DFT results

HSE06 predicts that wurtzite GaN with 25% Ca and 12.5% Nb on the cation sublattice (zero stress, one Ga30Ca12Nb6N48 special quasirandom structure (SQS), single-domain) (remark: not checked against measurements) has a piezoelectric tensor component e31 of -0.66 C/m2, a piezoelectric tensor component e15 of -0.29 C/m2 and an effective piezoelectric stress coefficient e31,f of a clamped film of -0.59 C/m2.